Computed values

- SnSi2C3 (Imm2): HSE06 (remark: doubtful: it includes the strain energy of another functional's geometry) mixing energy relative to SiC and SnC in the F-43m structure 56.82 meV per atom